DFT results

DFT-LDA gives the (100) surface of SrFeRhAs2 in I-4m2 (7.9 Å film) a DOS within ~0.2 eV of E_F of 0.740 states/eV per atom, a near-E_F spin polarization of -51.41 % and a highest spin magnetic moment among all atomic sites of 2.036 μ_B.